First-principles data

r2SCAN+D3(BJ)-ATM run on In3Al2As3Sb2 [#44] finished: formation enthalpy = -0.33 eV per atom
SCAN0 run on In2BiSbO8 [Immm] (remark: doubtful: it includes the strain energy of another functional's geometry) finished: enthalpy of mixing ΔH_mix from the Cmmm end members InBiO4 and InSbO4 = 1.9 meV per atom
DFT-PBEsol run on ZnO [Pnma], (001) surface, 10.4 Å film finished: conduction band minimum below the vacuum level = 4.36 eV; vs expt.: ZnO (P63mc): electron affinity 4.35 eV (approximate)
hybrid DFT (HSE06) run on LiNbRhIn [#216] (remark: doubtful) finished: harmonic mean of the directional hole effective masses = 0.318 m_0
DFT (r2SCAN) run on YPdBC, slab model of the (100) surface, ~9 Å thick, indexed on the ordered crystal's axes, outermost Pd replaced by Pt finished: average DOS within approximately ±0.2 eV of the Fermi level = 0.229 states/eV per atom
DFT (r2SCAN) run on Ni3GeSi, slab model of the (11-20) surface, ~8 Å thick, indexed on the ordered crystal's axes, outermost Ge replaced by V finished: magnetic moment per atom = 0.18 μB per atom
MACE-MPA-0 (machine-learned potential) run on Mg4Pd6BiSb [C2/m] finished: Voigt–Reuss–Hill shear modulus = 27.00 GPa, polycrystalline Young's modulus (Hill) = 73.61 GPa, highest zone-center phonon frequency of the computed cell = 241.0 1/cm, enthalpy of mixing ΔH_mix from the P-3m1 end members Mg2Pd3Sb and Mg2Pd3Bi = 1.076 meV per atom, Poisson's ratio νH in the Hill approximation = 0.363, speed of sound (longitudinal, polycrystalline) = 3.844 km s⁻¹
DFT (r2SCAN) run on MgScIr2Ga2 [#164] finished: average DOS within approximately ±0.2 eV of the Fermi level = 0.241 states/eV per atom
DFT (r2SCAN) run on Nb3Pd2 [#139], neutral V_Pd, simulation box of 25 atoms finished: average DOS within approximately ±0.4 eV of the Fermi level = 0.765 states/eV per atom
GW (G0W0 from r2SCAN) run on Zn4SSe3 [#156], neutral V_Se (site 3 of 3), simulation box of 32 atoms finished: calculated largest Eg near the Fermi energy = 2.395 eV, calculated E_gap (HOMO-LUMO) = 2.395 eV
r2SCAN+SOC run on Ta4V2C3 [#156], neutral v_Ta (site 2 of 4), 36-atom cell, chemical potentials of the pure elements finished: formation energy = 5.00 eV
DFT-PBEsol run on Ni2AuZn(1 0 0) [#119], 7.5 Å slab finished: γ_surf = 1.86 J m⁻²
DFT (r2SCAN) run on La5Ga2 [#15] finished: average DOS within approximately ±0.4 eV of the Fermi level = 1.055 states/eV per atom
HSE03 run on Ta2NbW5 [Pmm2], neutral W vacancy (site 2 of 3), 32-atom cell finished: average DOS within approximately ±0.4 eV of the Fermi level = 0.689 states/eV per atom
hybrid DFT (HSE06) run on MgZr6Bi2 [P-62m], (10-10) surface, 6.7 Å film finished: work function = 3.34 eV
HISS run on Al2SiTe [I-42d], (110) surface, 14.7 Å film finished: calculated electronic band gap = 1.27 eV